DFT results

crystal; symmetry; method; magnetic moment [μB per atom]
beta-osmium tetraphosphide; P-1; r2SCAN; 0.00
orthorhombic Ni3Bi2S2; Pmma; r2SCAN; 0.00